formula; system; method; remark; reacting W-N distance at the transition state [Å]; reacting N-H distance at the transition state [Å]; reacting W-Cl distance at the transition state [Å]; reacting H-Cl distance at the transition state [Å]
non-crystalline Si₃N₄ with 4.3 surface NH₂ and 4.3 surface NH per square nanometer; "reaction N-H* + WCl5 → N-WCl4* + HCl at a full inhibitor layer of acetic acid (bound by AcOH + NH2* → C2H3O2* + NH3; 4.3 per nm²), less one molecule per cell,, in-plane cell area 1.16 nm²"; r2SCAN+rVV10; "an unconfirmed saddle; one patch of a glass that a learned potential made; the slab has a lower form"; 1.97; 1.50; 2.67; 1.44